Calculated properties

α-quartz silica, defect pair of a substitutional nitrogen impurity at the oxygen site and a substitutional hafnium impurity at the silicon site, charge +1, spin 1, about C1 symmetry, nucleus: O with 2 Si at 1.59 to 1.62 Å, 2.72 Å from the atom with the most spin / HSE06 / ¹⁷O HFC principal value A_ii (lowest in magnitude) 1.20 MHz / ¹⁷O HFC principal value A_ii (second largest in magnitude) 2.40 MHz / ¹⁷O principal hyperfine coupling constant (largest in magnitude) -6.11 MHz / core correction A_1c to the ¹⁷O Fermi-contact hyperfine coupling 2.39 MHz
hydroxylated (-111) surface of monoclinic HfO2, bearing 2.3 terminal and 2.3 bridging OH groups per square nanometre, reaction O-H* + Mn(EtCp)2 → O-Mn(EtCp)* + EtCpH (first ligand exchange), A = 1.31 nm² per surface cell / ωB97M-V//r2SCAN+rVV10 (remark: r2SCAN+rVV10 missed its lab check on barriers; a lower path may exist) / overall energy barrier including desorption (largest rise from any state to a later one) 0.82 eV